{"formula": "gas-phase formation of MoH(O)2F and SiHCl2F from MoO2F2 and SiH2Cl2 via ligand exchange", "xc": "CCSD(T)//ωB97X-D3(BJ)", "remark": "not checked against measurements", "reaction enthalpy at 298 K [kJ/mol]": -25.8}
{"formula": "gas-phase reaction HfCpCl3 + Si(OCH3)(OSiH3)3 → Hf(CH3O)CpCl2 + SiCl(OSiH3)3", "case": "second reactant: a molecular model of a methoxy group; surface modeled: silica", "xc": "ωB97M-V//ωB97X-D3(BJ)", "remark": "not checked against measurements", "reaction enthalpy at 298 K [kJ/mol]": 30.3, "Gibbs energy of reaction at 100 °C and 1 bar [kJ/mol]": 29.1, "Gibbs energy of reaction at 200 °C and 1 bar [kJ/mol]": 29.1, "Gibbs energy of reaction at 300 °C and 1 bar [kJ/mol]": 29.2, "Gibbs energy of reaction at 400 °C and 1 bar [kJ/mol]": 29.3}
{"formula": "the gas-phase reaction AlH2F → AlF + H2", "xc": "CCSD(T)//PBE0-D3(BJ)", "remark": "not checked against measurements", "reaction enthalpy at 298 K [kJ/mol]": 58.8}
{"formula": "gas-phase abstraction Ru(EtCp)(dmpd) + H → Ru(cyclo[C(CHCH3)CHCHCHCH])(dmpd) + H2", "case": "dmpd: 2,4-dimethylpentadienyl", "xc": "r²SCAN-D4//ωB97X-D3(BJ)", "remark": "the same calculation in ωB97M-V missed its lab check on transition metals' reaction enthalpies", "reaction enthalpy at 298 K [kJ/mol]": -77.9}
{"formula": "the gas-phase protolysis SiH3N(CH3)2 + HI → SiH2IN(CH3)2 + H2", "xc": "PW6B95-D3(BJ)//ωB97X-D3(BJ)", "reaction enthalpy at 298 K [kJ/mol]": -89.3}
{"formula": "gas-phase reaction GeI4 + NH3 → GeI3(NH2) + HI", "xc": "PBE0-D3(BJ)", "remark": "not checked against measurements", "reaction enthalpy at 298 K [kJ/mol]": 67.5, "reaction entropy at 298 K and 1 bar [J/(mol K)]": 25}
{"formula": "gas-phase reaction ZnCl(NMe2) → ZnHCl + MeN=CH2", "xc": "PBE0-D3(BJ)", "remark": "not checked against measurements", "reaction enthalpy at 298 K [kJ/mol]": 96.7, "reaction entropy at 298 K and 1 bar [J/(mol K)]": 145}
{"formula": "the gas-phase addition MoO2Br2 + H2 → Mo(OH)2Br2", "xc": "CCSD(T)//ωB97X-D3(BJ)", "remark": "not checked against measurements", "reaction enthalpy at 298 K [kJ/mol]": 46.1}
{"formula": "the gas-phase reaction Ir(Me-amd)(CO)2 + NH3 → Ir(NH2)(CO)2 + HMe-amd", "case": "Me-amd: N,N'-dimethylacetamidinato", "xc": "ωB97M-V//PBE0-D3(BJ)", "remark": "not checked against measurements", "reaction enthalpy at 298 K [kJ/mol]": 119.8, "Gibbs energy of reaction at 298 K and 1 bar [kJ/mol]": 112, "Gibbs energy of reaction at 500 K and 1 bar [kJ/mol]": 103, "Gibbs energy of reaction at 700 K and 1 bar [kJ/mol]": 94}
{"formula": "gas-phase reaction Sc(N(CH3)2)3 → Sc(CH3NCH2)(N(CH3)2) + HN(CH3)2", "xc": "PBE0-D3(BJ)", "remark": "not checked against measurements", "reaction enthalpy at 298 K [kJ/mol]": 245.1, "reaction entropy at 298 K and 1 bar [J/(mol K)]": 174}
{"formula": "gas-phase reaction Al(CH3CH(CH2)CH3)2I → Al(CH3CH(CH2)CH3)I + CH3CH(CH2)CH3", "xc": "RPBE//PBE0-D3(BJ)", "remark": "not checked against measurements", "reaction enthalpy at 298 K [kJ/mol]": 263.7}
{"formula": "the gas-phase reaction Sb(OMe)3 + NH3 → Sb(NH2)(OMe)2 + MeOH", "xc": "ωB97M(2)//PBE0-D3(BJ)", "remark": "not checked against measurements", "reaction enthalpy at 298 K [kJ/mol]": 32.8}
{"formula": "gas-phase reaction NCCHO → HCO + CN", "xc": "PBE0-D3(BJ)", "remark": "not checked against measurements", "reaction enthalpy at 298 K [kJ/mol]": 447.7, "reaction entropy at 298 K and 1 bar [J/(mol K)]": 156}
{"formula": "protolytic ligand substitution of WCl6(g) with (CH3)2NNH2(g) that produces W(CH3N(CH3)NH)Cl5(g) and releases HCl(g)", "xc": "ωB97M-V//ωB97X-D3(BJ)", "remark": "this method missed its lab check on transition metals' reaction enthalpies", "reaction enthalpy at 298 K [kJ/mol]": -76.4, "Gibbs energy of reaction at 100 °C and 1 bar [kJ/mol]": -68.4, "Gibbs energy of reaction at 200 °C and 1 bar [kJ/mol]": -66.5, "Gibbs energy of reaction at 300 °C and 1 bar [kJ/mol]": -64.8, "Gibbs energy of reaction at 400 °C and 1 bar [kJ/mol]": -63.2}
{"formula": "gas-phase reaction CH3C(NH)NH2 → CH2C(NH)NH2 + H", "xc": "ωB97M-V//PBE0-D3(BJ)", "remark": "not checked against measurements", "reaction enthalpy at 298 K [kJ/mol]": 400.7}
{"formula": "the gas-phase reaction SiI4 → SiI3 + I", "xc": "RPBE//PBE0-D3(BJ)", "reaction enthalpy at 298 K [kJ/mol]": 219.8}
{"formula": "gas-phase reaction HCl + cyclo[NHSiH2NHSiH2] → NH2SiH2NHSiH2Cl", "case": "second reactant: a molecular model of a silazane ring of two Si; surface modeled: silicon nitride", "xc": "r²SCAN-D4//ωB97X-D3(BJ)", "remark": "not checked against measurements; a structure keeps a stray imaginary mode", "reaction enthalpy at 298 K [kJ/mol]": -137.2}
{"formula": "the gas-phase reaction WO2Cl → WO2 + Cl", "xc": "RPBE//PBE0-D3(BJ)", "reaction enthalpy at 298 K [kJ/mol]": 441.0}
{"formula": "gas-phase reaction Pt(acac)2 → Pt(CH3C(O)CHCO)(acac) + CH3", "case": "acac: acetylacetonate", "xc": "r²SCAN-D4//PBE0-D3(BJ)", "remark": "not checked against measurements", "reaction enthalpy at 298 K [kJ/mol]": 289.1}
{"formula": "the gas-phase reaction SiH3(OEt) → SiH2 + EtOH", "xc": "CCSD(T)//PBE0-D3(BJ)", "remark": "not checked against measurements", "reaction enthalpy at 298 K [kJ/mol]": 313.6}
{"formula": "gas-phase reaction HfMe4 + HF → HfMe3F + CH4", "xc": "ωB97M(2)//PBE0-D3(BJ)", "reaction enthalpy at 298 K [kJ/mol]": -238.6}
{"formula": "gas-phase reaction Al(MeCp)Cl2 → Al(MeCp)Cl + Cl", "xc": "CCSD(T)//PBE0-D3(BJ)", "remark": "not checked against measurements", "reaction enthalpy at 298 K [kJ/mol]": 469.8}
{"formula": "the gas-phase reaction Sc(NMe2)3 + NH3 → Sc(NH2)(NMe2)2 + HNMe2", "xc": "ωB97M(2)//PBE0-D3(BJ)", "remark": "not checked against measurements", "reaction enthalpy at 298 K [kJ/mol]": -1.8}
{"formula": "gas-phase reaction Ru(C2H5)Cp(CO) + Si(OH)(OSiH3)3 → RuH(OSi(OSiH3)3)(C2H5)Cp(CO)", "case": "second reactant: a molecular model of a lone silanol; surface modeled: silica", "xc": "PBE0-D3(BJ)//ωB97X-D3(BJ)", "remark": "not checked against measurements; a species has a lower, rearranged form", "reaction enthalpy at 298 K [kJ/mol]": 22.8}
{"formula": "SnCl4 + SiF2 → Sn(SiClF2)Cl3 (insertion, gas phase)", "xc": "PBE0-D3(BJ)//ωB97X-D3(BJ)", "reaction enthalpy at 298 K [kJ/mol]": -186.3}
{"formula": "gas-phase reaction Zr(NMe2)4 + NH3 → Zr(NH2)(NMe2)3 + HNMe2", "xc": "CCSD(T)//PBE0-D3(BJ)", "remark": "not checked against measurements", "reaction enthalpy at 298 K [kJ/mol]": 9.7}
{"formula": "gas-phase reaction Si3H8 + HF → SiH2(SiH3)F + SiH4", "xc": "ωB97M(2)//PBE0-D3(BJ)", "remark": "not checked against measurements", "reaction enthalpy at 298 K [kJ/mol]": -115.5}
{"formula": "gas-phase reaction Pt(CH3)3Cp → Pt(cyclo[CCHCHCHCH])(CH3)2 + CH4", "xc": "ωB97M-V//PBE0-D3(BJ)", "remark": "not checked against measurements", "reaction enthalpy at 298 K [kJ/mol]": 192.9}
{"formula": "gas-phase reaction cyclo[CH2CH2CH2CH2CHCH] → cyclo[CH2CH2CHCH2CHCH] + H", "xc": "optB88-vdW//PBE0-D3(BJ)", "remark": "not checked against measurements", "reaction enthalpy at 298 K [kJ/mol]": 400.9}
{"formula": "gas-phase formation of Rh(CH2CHCH2)2I and Al(CH2CHCH2)I2 from Rh(CH2CHCH2)3 and AlI3 via ligand exchange", "xc": "ωB97M-V//ωB97X-D3(BJ)", "remark": "not checked against measurements", "reaction enthalpy at 298 K [kJ/mol]": 39.6, "Gibbs energy of reaction at 100 °C and 1 bar [kJ/mol]": 26.0, "Gibbs energy of reaction at 200 °C and 1 bar [kJ/mol]": 23.0, "Gibbs energy of reaction at 300 °C and 1 bar [kJ/mol]": 20.1, "Gibbs energy of reaction at 400 °C and 1 bar [kJ/mol]": 17.3}
{"formula": "gas-phase reaction P(OiPr)3 → PH(OiPr)2 + Me2CO", "xc": "ωB97M-V//PBE0-D3(BJ)", "remark": "not checked against measurements", "reaction enthalpy at 298 K [kJ/mol]": 125.8, "Gibbs energy of reaction at 298 K and 1 bar [kJ/mol]": 68, "Gibbs energy of reaction at 500 K and 1 bar [kJ/mol]": 27, "Gibbs energy of reaction at 700 K and 1 bar [kJ/mol]": -13}
{"formula": "gas-phase reaction Ti(C6H6)2 → Ti(C6H6) + C6H6", "xc": "r²SCAN-D4//PBE0-D3(BJ)", "remark": "not checked against measurements; a ground state's spin is unsure", "reaction enthalpy at 298 K [kJ/mol]": 312.4}